Computed values

- tetragonal CoMn in P4/mmm: r2SCAN+SOC N(E) within ~0.4 eV of EF 1.074 states/eV per atom, largest on-site spin moment 2.863 μ_B, maximum absolute m_orb over all atomic sites 0.054 μ_B
- rhombohedral Au₂GaRuSc₄ in R3̄m: GGA-PBEsol elastic tensor component C33 202.3 GPa, elastic tensor component C44 33.80 GPa, isotropic Poisson ratio (VRH) 0.347, polycrystalline longitudinal sound velocity 4.450 km/s, transverse elastic wave velocity in the polycrystal 2.152 km/s, elastic-constant Debye temperature TD 274.7 K
- tetragonal RhV₇ in I4/mmm: GGA-PBEsol ΔHf -0.2 eV/atom
- monoclinic ordered Zr₀.₂₅Ti₀.₇₅O₂ in Pm, uniaxial strain ∥ [010]: +2.4%, transverse dimensions constant: r2SCAN+rVV10 (remark: doubtful) average electron effective mass 3.95 m_e
- monoclinic CsNaS₂Zn in C2/c, uniaxial strain ∥ [100]: +3%, transverse dimensions constant: SCAN+rVV10 calculated minimum direct band gap 2.879 eV
- tetragonal ordered Cd₀.₂Zn₀.₈S₀.₄Se₀.₆ in I4̄m2: GGA-PBEsol incompressibility 67 GPa
- Hf2Mn in I4/mmm: PET-OMat-S (machine-learned potential) GH 27.12 GPa, E_VRH 75.47 GPa, elastic tensor component C11 228.7 GPa, elastic tensor component C12 69.92 GPa, elastic tensor component C13 76.14 GPa, elastic tensor component C33 156.3 GPa
- Lu3NiGa2Al3 in P-62m: SevenNet-l3i5 (machine-learned potential) cell volume per atom 19 A^3/atom
- orthorhombic lead(IV) oxide in Pnma, +2% [010] uniaxial strain: r²SCAN distance from Pb to its farthest first-shell neighbor 2.343 Å, average lateral strain -0.682 %
- orthorhombic C₂Si₂TaTi₃ in Pmm2: MACE-MPA-0 (machine-learned potential) GH 28.06 GPa, E_VRH 78.99 GPa, isotropic Poisson ratio (VRH) 0.408, polycrystalline longitudinal sound velocity 5.406 km/s, transverse elastic wave velocity in the polycrystal 2.135 km/s, elastic-constant Debye temperature TD 301.4 K
- tetragonal MnV₂ in I4/mmm: GGA-PBEsol N(E) within ~0.2 eV of EF 0.479 states/eV per atom, mean Fermi speed 5.270 10⁵ m/s
- Ag4Zn2TiGeS8 in C2: SevenNet-0 (machine-learned potential) incompressibility 51 GPa
- triclinic C₂₄H₁₂Cl₄N₄O₂S₈ in P1̄, pressurized to 3 GPa: HSE06+D3(BJ) N(E) within ~0.4 eV of EF 0.055 states/eV per atom
- monoclinic Cu₂GeHgSe₃Te in Cm, +3.6% [010] uniaxial strain: SCAN+rVV10 N(E) within ~0.2 eV of EF 0.083 states/eV per atom
- triclinic C₆H₆N₂O₂Te in P1̄, pressurized to 2 GPa: r2SCAN+D3(BJ) lowest optical phonon frequency at Γ (imaginary shown as negative) 41.37 cm^-1
- YRu in Pm-3m: HSE06 elastic tensor component C44 42.71 GPa, isotropic Poisson ratio (VRH) 0.300, polycrystalline longitudinal sound velocity 4.892 km/s, transverse elastic wave velocity in the polycrystal 2.614 km/s, elastic-constant Debye temperature TD 323.7 K
- InGa4AlSb6 in Pmm2: r2SCAN+D3(BJ) harmonic mean of the directional hole effective masses 0.080 m_e
- orthorhombic La₂Mn₂O₅ in Pbam, under +1.5% shear between [001] and [010]: vdW-DF2 magnetic moment 0.8 μB per atom
- Sn2Te in Cmcm: HSE06 (remark: doubtful: it includes the strain energy of another functional's geometry) ΔHf 0.0 eV/atom
- tetragonal CrFe₂Ru in P4/mmm, +2.4% [110] uniaxial strain: BEEF-vdW (remark: doubtful) magnetic moment 0.7 μB per atom
- hexagonal Cl₂ILi in P6₃/mmc, pressurized to 1 GPa: HSE06 calculated energy gap 1.9 eV
- tetragonal Ag₃Ta in I4/mmm, fixed TaPd₃ cell: HSE06 calculated energy gap 0.0 eV
- tetragonal AlHf₂Zn in P4/mmm: LDA ΔHf -0.3 eV/atom
- orthorhombic Ag₂CaGeS₂Se₂ in Fmm2: mBEEF (remark: doubtful: it includes the strain energy of another functional's geometry) ΔHf -0.7 eV/atom